Simulation summary

the second intermediate in the aqueous cleavage of the Si-N bond of Si(NH2)3-NH2 (a cluster model of silicon nitride) by water (helped by H2SO4) (3 further explicit waters, etchant at 1 mol/L, its parts already together, associative path; at this point: adduct) was studied in ωB97M-V/SMD//B3LYP-D4, where its Si-N Wiberg bond order (bond to the leaving group) equals 0.45, its intrinsic atomic orbital charge on the central Si equals 1.74 e, its intrinsic atomic orbital charge on the leaving N equals -0.77 e and its Si-O Wiberg bond order (new bond) equals 0.74.
Within ωB97M-V/SMD//B3LYP-D4, the transition state in the aqueous cleavage of the Si-N bond of Si(OH)3-NHSiH3 (a cluster model of silicon nitride) by water (helped by F⁻) (3 further explicit waters, etchant at 1 mol/L, direct path with no adduct; at this point: Si-O forms, Si-N breaks and H transfer) is found to have a Si-N Wiberg bond order (bond to the leaving group) of 0.20, an intrinsic atomic orbital charge on the central Si of 1.84 e, an intrinsic atomic orbital charge on the leaving N of -0.97 e and a Si-O Wiberg bond order (forming bond) of 0.54.
the second intermediate in the aqueous cleavage of the Si-N bond of Si(CH2SiH3)(OH)2-NHSiH3 (a cluster model of SiCN) by F⁻ (3 further explicit waters, etchant at 1 mol/L, associative path; at this point: adduct) was studied in ωB97M-V/SMD//B3LYP-D4, where its Si-N Wiberg bond order (bond to the leaving group) equals 0.36, its intrinsic atomic orbital charge on the central Si equals 1.79 e, its intrinsic atomic orbital charge on the leaving N equals -0.95 e and its Si-F Wiberg bond order (new bond) equals 0.49.
Within ωB97M-V/SMD//B3LYP-D4, the third transition state in the aqueous cleavage of the Si-N bond of Si(NHSiH3)(OSiH3)(OH)-NHSiH3 (a cluster model of silicon oxynitride) by water (3 further explicit waters, in pure water, associative path; at this point: Si-N breaks) is found to have a Si-N Wiberg bond order (bond to the leaving group) of 0.18, an intrinsic atomic orbital charge on the central Si of 1.84 e and an intrinsic atomic orbital charge on the leaving N of -0.97 e.
Within ωB97M-V/SMD//B3LYP-D4, the second transition state in the aqueous cleavage of the Si-N bond of SiF2-NH in the ring SiF2NH(SiH2NH)2 (a cluster model of silicon nitride) by HF2⁻ (3 further explicit waters, etchant at 1 mol/L, associative path; at this point: Si-O forms and H transfer) is found to have a Si-N Wiberg bond order (bond to the leaving group) of 0.61, an intrinsic atomic orbital charge on the central Si of 1.90 e, an intrinsic atomic orbital charge on the leaving N of -1.12 e and a Si-O Wiberg bond order (forming bond) of 0.12.
the third intermediate in the aqueous cleavage of the Si-N bond of Si(NH2)2F-NHSiH3 (a cluster model of silicon nitride) by H3PO4 (2 further explicit waters, etchant at 1 mol/L, associative path; at this point: adduct) was studied in ωB97M-V/SMD//B3LYP-D4, where its Si-N Wiberg bond order (bond to the leaving group) equals 0.68, its intrinsic atomic orbital charge on the central Si equals 1.81 e and its intrinsic atomic orbital charge on the leaving N equals -1.20 e.
the second intermediate in the aqueous cleavage of the Si-N bond of Si(OH)3-NHSi(OH)3 (a cluster model of silicon nitride) by water (3 further explicit waters, in pure water, associative path; at this point: adduct) was studied in ωB97M-V/SMD//B3LYP-D4, where its Si-N Wiberg bond order (bond to the leaving group) equals 0.36, its intrinsic atomic orbital charge on the central Si equals 1.86 e and its intrinsic atomic orbital charge on the leaving N equals -0.97 e.
Within ωB97M-V/SMD//B3LYP-D4, the first transition state in the aqueous cleavage of the Si-N bond of Si(OH)3-N(SiH3)2 (a cluster model of silicon nitride) by water (3 further explicit waters, in pure water, associative path; at this point: Si-O forms and 2 H transfers) is found to have a Si-N Wiberg bond order (bond to the leaving group) of 0.69, an intrinsic atomic orbital charge on the central Si of 1.82 e, an intrinsic atomic orbital charge on the leaving N of -1.33 e and a Si-O Wiberg bond order (forming bond) of 0.49.